* CdZnSe₂ (P4̄m2): AM05 relative energy vs. the P3m1 polymorph -11.98 meV per atom